Computed values

| Formula | Case | Method | Energy of the transition state relative to the gas-phase reactant [eV] |
|---|---|---|---|
| reaction Rh(cod)(Cp)* → Rh(cyclo[CCHCHCHCH])(cod)* + H* on Rh(211) | cod: 1,5-cyclooctadiene | RPBE//rev-vdW-DF2 | 0.66 |